Formula & System & Theory & Remark & BE of occupied level 16 (levels counted from the highest, degeneracies grouped) [eV] & BE of occupied level 17 (levels counted from the highest, degeneracies grouped) [eV] & BE of occupied level 18 (levels counted from the highest, degeneracies grouped) [eV] & BE of occupied level 19 (levels counted from the highest, degeneracies grouped) [eV] & BE of occupied level 20 (levels counted from the highest, degeneracies grouped) [eV] & BE of occupied level 21 (levels counted from the highest, degeneracies grouped) [eV] \\
\hline
gaseous Si(OMe)3(O2CH) & name: (formato)trimethoxysilane & G0W0@ωB97X-D3(BJ)//ωB97X-D3(BJ) & not checked against measurements & 21.4 & 22.7 & 23.2 & 31.3 & 32.2 & 33.9 \\